compound & symmetry & case & method & remark & result & experiment \\
\hline
cristobalite-type BPO₄ & I4̄ & - & GLLB-SC & doubtful & hole effective mass mh* harmonically averaged over directions 2.940 m₀ & - \\
TiSiO₄ & Cmmm & - & PBEsol & - & hole effective mass mh* harmonically averaged over directions 1.773 m₀; GH 149.8 GPa; Young's modulus E in the Hill approximation 376.1 GPa & - \\
hexagonal diamond Si & P6₃/mmc & +2.4% uniaxial strain along [0001] & r2SCAN & - & hole effective mass mh* harmonically averaged over directions 0.262 m₀; strain energy Es 7.623 meV/atom; applied uniaxial stress (σ > 0 for tension) 5.003 GPa & unstrained Si (phase not stated): hole mass 0.16 m_e (smallest effective mass) \\
AuSe₂NbO₇ & Cmcm & - & r2SCAN+D3(BJ) & - & hole effective mass mh* harmonically averaged over directions 2.426 m₀ & - \\
MoO₃ & - & 2D form, -0.75% biaxial strain in its plane & PBEsol & - & hole effective mass mh* harmonically averaged over directions 1.169 m₀; strain energy Es 1.543 meV/atom & - \\
w-BN & P6₃mc & -2.4% uniaxial strain along [1-100] & PBE & - & hole effective mass mh* harmonically averaged over directions 0.685 m₀; strain energy Es 10.31 meV/atom; applied uniaxial stress (σ > 0 for tension) -22.93 GPa & - \\
BiMgSbSe₄ & C2/m & +1% uniaxial strain along [100] & PBEsol & doubtful: the differences between the cells may be largely numerical noise or rounding & hole effective mass mh* harmonically averaged over directions 0.990 m₀ & - \\
HgCs₂Cl₄ & P2₁ & -0.8% biaxial strain in the (010) plane & PBEsol+D3(BJ) & doubtful: it relaxed to a cell whose proportions differ from the given one's by over 8% & hole effective mass mh* harmonically averaged over directions 0.925 m₀; strain energy Es 0.501 meV/atom; average in-plane stress (tensile positive) -0.324 GPa & - \\
MnNb2O6 & P42/mnm & - & PBEsol & doubtful & hole effective mass mh* harmonically averaged over directions 1.092 m₀ & - \\
Y₅LaO₉ & Cm & +0.8% biaxial strain in the (001) plane & PBE & doubtful & hole effective mass mh* harmonically averaged over directions 4.405 m₀ & - \\
AlGaAsSb & R3m & - & r2SCAN & - & hole effective mass mh* harmonically averaged over directions 0.153 m₀ & - \\
Al₄InAs₄Sb & Imm2 & +2.4% uniaxial strain along [100] & LDA & - & hole effective mass mh* harmonically averaged over directions 0.179 m₀; strain energy Es 3.985 meV/atom; applied uniaxial stress (σ > 0 for tension) 2.160 GPa & - \\
TaAg₂SbO₆ & R3̄ & +1.8% shear strain between [1-100] and [0001] & PBEsol & doubtful & hole effective mass mh* harmonically averaged over directions 2.095 m₀ & - \\
SiO₂ & Fd3̄m & at 4.5 GPa & MS2 & doubtful & hole effective mass mh* harmonically averaged over directions 1.549 m₀ & - \\
AlGaP₂ & P4̄m2 & - & PBE & - & hole effective mass mh* harmonically averaged over directions 0.277 m₀ & - \\
TiSi₃C₄ & P3m1 & - & PBE & - & hole effective mass mh* harmonically averaged over directions 0.719 m₀ & - \\
PbZrBa₂O₆ & Fm3̄m & +1.5% biaxial strain in the (111) plane & r2SCAN & doubtful & hole effective mass mh* harmonically averaged over directions 1.340 m₀ & - \\
LiBS₂ & R3m & at 4 GPa & AM05 & - & hole effective mass mh* harmonically averaged over directions 0.791 m₀ & - \\
AlInYN₃ & P3m1 & -3% biaxial strain in the (0001) plane & PBEsol+SOC & doubtful & hole effective mass mh* harmonically averaged over directions 0.637 m₀ & - \\
wurtzite CdS & P6₃mc & - & PBE & - & hole effective mass mh* harmonically averaged over directions 0.339 m₀ & hole mass 0.8 m_e (wurtzite) \\
Ga₂In₃ScN₆ & Cm & - & PBEsol & doubtful & hole effective mass mh* harmonically averaged over directions 1.241 m₀ & - \\
Li2TiO3 & C2/c & -2.4% biaxial strain in the (001) plane, other dimensions held & PBE & doubtful & hole effective mass mh* harmonically averaged over directions 1.258 m₀ & - \\
InSc₄B₂N₇ & Cm & +1% biaxial strain in the (001) plane, other dimensions held & PBE & - & hole effective mass mh* harmonically averaged over directions 0.629 m₀; strain energy Es 2.115 meV/atom; average in-plane stress (tensile positive) 3.063 GPa & - \\
AlInO₃ & R3̄c & - & PBEsol & - & hole effective mass mh* harmonically averaged over directions 1.729 m₀; GH 76.41 GPa; Young's modulus E in the Hill approximation 202.9 GPa; second-order elastic constant C11 328.9 GPa; second-order elastic constant C12 228.9 GPa & - \\